Computed values

1. AgSbO3 in C2/m: AFQMC on cohesion (with the RPA's size correction) E_coh (AFQMC) 3.90 eV/atom, fraction of the cohesive energy due to electron correlation 56 %